Computed values

According to ωB97M-V//ωB97X-D3(BJ), the reaction SnFI2(g) → SnI2(g) + F(g) (remark: not checked against measurements) has a bond dissociation energy at 0 K of 3.18 eV.
According to PBEsol on r2SCAN+rVV10 geometries, Zr-substituted rutile TiO2 (1 Zr_Ti per 8-f.u. cell) (stress-free, space group C2/m, the ideal rutile cell's axes a ≤ b) (remark: this method missed its lab check) has an optical permittivity along a of 6.83, an optical permittivity along b of 6.83 and an optical permittivity along c of 8.14.